First-principles data

tetragonal Mg$_9$InSn$_2$ (P4/mmm, No. 123) was studied in r²SCAN+rVV10, where its density of states within about 0.4 eV of the Fermi level equals 0.359 states/eV per atom.

Within rev-vdW-DF2, hexagonal In$_2$Sb (P6$_3$/mmc, No. 194) is found to have a density of states within about 0.4 eV of the Fermi level of 0.414 states/eV per atom.